[DFT (r2SCAN)] PtCoO2 delafossite, applied [1-100]–[11-20] shear of +3%: ⟨d_NN⟩ = 1.915 Å, minimum distance from O to its nearest neighbors = 1.886 Å, longest O–X distance (X = first-shell neighbor) = 2.000 Å
[r²SCAN+D3(BJ)-ATM] monoclinic Au4H4SeS3 (space group No. 8), -0.8% equibiaxial strain in (100): strain energy per atom = 0.122 meV atom⁻¹, average in-plane normal stress (+ tensile, − compressive) = -0.126 GPa
[optB88-vdW] rhombohedral In5N4P (space group No. 160), [0001] axis strained uniaxially by -0.75%: near-Fermi-level density of states (DOS, window half-width ≈ 0.2 eV) = 0.067 states/eV per atom
[DFT-PBEsol] orthorhombic VMnIrNi (space group No. 47), [100] axis strained uniaxially by -2% (remark: doubtful): net magnetization = 0.31 μB per atom